First-principles data

r2SCAN+rVV10 run on one Kr atom on free-standing monolayer h-BN with a triangular nine-atom hole (six B and three N) whose 9 rim atoms each carry one H, at the transition state for passing through finished: distortion energy of the sheet = 0.10 eV, M_tot (spin) = 0.00 μB
r2SCAN+rVV10 run on Ni single atom + V_S(top) + V_S(bottom), nearest pair, in free-standing 1T-SnS₂ monolayer, at the saddle point for penetration through the sheet finished: E_def of the sheet = 0.82 eV
r2SCAN+rVV10 run on one Re atom on a free-standing 1H-WSe₂ monolayer with a top-bottom Se vacancy pair at the closest possible separation, at the saddle point for penetration through the sheet finished: E_def of the sheet = 4.48 eV
r2SCAN+rVV10 run on single W atom on freestanding pristine monolayer HfS₂ in the 1T phase, at the saddle point for penetration through the sheet finished: E_def of the sheet = 4.80 eV
r2SCAN+rVV10 run on single chromium adatom on suspended monolayer InSe without defects, at the saddle point for penetration through the sheet (remark: the top is a crossing of two electronic states) finished: E_def of the sheet = 1.42 eV
r2SCAN+rVV10 run on one Ni atom on free-standing monolayer 1H-MoS2 with one S vacancy in the upper face, at the transition state for passing through finished: E_def of the sheet = 3.09 eV
rev-vdW-DF2 run on one manganese atom on an unsupported 1H-phase NbS₂ monolayer with one sulfur vacancy on the upper side, at the saddle point for penetration through the sheet finished: E_def of the sheet = 3.40 eV
r2SCAN+rVV10 run on one Ir atom on free-standing monolayer h-BN with a 21.8° tilt boundary of pentagons and heptagons, with N-N bonds, at the transition state for passing through (remark: the highest hop lies on one face, not in the crossing) finished: E_def of the sheet = 1.85 eV
r2SCAN+rVV10 run on single Na atom on freestanding pristine monolayer PtSe₂ in the 1T phase, at the saddle point for penetration through the sheet finished: E_def of the sheet = 4.41 eV
r2SCAN+rVV10 run on one Hf atom on free-standing monolayer 1H-MoSe2 with two Se vacancies, one in each face and as close as they can be, at the transition state for passing through finished: E_def of the sheet = 3.47 eV
r2SCAN+rVV10 run on one W atom on free-standing pristine monolayer 1H-WS2, at the transition state for passing through finished: E_def of the sheet = 10.10 eV
rev-vdW-DF2 run on one lithium atom on an unsupported 1H-phase NbS₂ monolayer with one sulfur vacancy on the upper side, at the saddle point for penetration through the sheet finished: E_def of the sheet = 3.04 eV
r2SCAN+rVV10 run on one Mo atom on free-standing monolayer 1H-WSe2 with a vacancy of one W and three of its Se neighbours (cut from the upper face), at the transition state for passing through finished: E_def of the sheet = 1.55 eV
r2SCAN+rVV10 run on one Cr atom on free-standing monolayer 1H-MoS2 with two neighbouring S vacancies in the upper face, at the transition state for passing through finished: E_def of the sheet = 3.58 eV
r2SCAN+rVV10 run on Cs adatom on free-standing 1H-MoS₂ monolayer with a MoS_6 vacancy, one Mo removed with all six nearest S, at the saddle point for penetration through the sheet finished: E_def of the sheet = 0.16 eV
r2SCAN+rVV10 run on one Zr atom on free-standing graphene with a divacancy whose 4 rim atoms are replaced by O, at the transition state for passing through finished: E_def of the sheet = 7.94 eV
r2SCAN+rVV10 run on Ti single atom + V_S(top) in free-standing 1T-TiS₂ monolayer, at the saddle point for penetration through the sheet finished: E_def of the sheet = 3.79 eV
r2SCAN+rVV10 run on atomic Kr (one atom) on free-standing graphene with a single-ring hexavacancy lined by 6 N atoms in place of its rim carbons, at the transition state for permeation finished: distortion energy of the sheet = 0.06 eV, M_tot (spin) = 0.00 μB
r2SCAN+rVV10 run on one H atom on free-standing monolayer 1H-WS2 with one S vacancy in the upper face, at the transition state for passing through finished: distortion energy of the sheet = 0.42 eV, M_tot (spin) = 1 μB
r2SCAN+rVV10 run on one Ag atom on free-standing monolayer 1T-PtS2 with one S vacancy in the upper face, at the transition state for passing through finished: E_def of the sheet = 4.92 eV
r2SCAN+rVV10 run on free-standing h-BN monolayer with one B vacancy, the 3 atoms bordering it swapped for O, plus one Rh adatom, at the saddle point for penetration through the sheet finished: E_def of the sheet = 4.58 eV
r2SCAN+rVV10 run on one Au atom on free-standing pristine monolayer 1H-MoTe2, at the transition state for passing through finished: E_def of the sheet = 4.09 eV
r2SCAN+rVV10 run on single Co atom on freestanding 1H-WS₂ monolayer with two adjacent S vacancies in the top S layer, at the saddle point for penetration through the sheet finished: E_def of the sheet = 4.32 eV
r2SCAN+rVV10 run on one Ru atom on free-standing monolayer 1H-MoS2 with O in place of both S atoms of one column, at the transition state for passing through finished: E_def of the sheet = 7.39 eV
r2SCAN+rVV10 run on one Ga atom on an unsupported 1H-MoS₂ monolayer in which a single Mo is replaced with Nb, at the saddle point for penetration through the sheet finished: E_def of the sheet = 6.36 eV
r2SCAN+rVV10 run on one Ru atom on free-standing monolayer 1H-WSe2 with O in place of one Se of the upper face, at the transition state for passing through finished: E_def of the sheet = 6.02 eV
r2SCAN+rVV10 run on one Sr atom on free-standing monolayer 1H-MoS2 with one S vacancy in the upper face, at the transition state for passing through (remark: an electronic state is unsure) finished: E_def of the sheet = 7.24 eV
r2SCAN+rVV10 run on single Cu adatom on free-standing pristine monolayer 1H-WSe₂ under 2% biaxial tensile strain, at the saddle point for penetration through the sheet finished: E_def of the sheet = 2.60 eV
r2SCAN+rVV10 run on Y (single atom) / free-standing pristine 1L 1H-MoSe₂, at the saddle point for penetration through the sheet finished: E_def of the sheet = 6.87 eV
r2SCAN+rVV10 run on one Ru atom on suspended single-layer 1H-WS₂ with one O substituting for S on the upper side, at the saddle point for penetration through the sheet finished: E_def of the sheet = 7.94 eV
r2SCAN+rVV10 run on one platinum atom on an unsupported 1H-phase MoTe₂ monolayer with one tellurium vacancy on the upper side, at the saddle point for penetration through the sheet finished: E_def of the sheet = 2.96 eV
r2SCAN+rVV10 run on single Mo atom on freestanding 1H-MoS₂ monolayer with two adjacent S vacancies in the top S layer, at the saddle point for penetration through the sheet finished: E_def of the sheet = 4.33 eV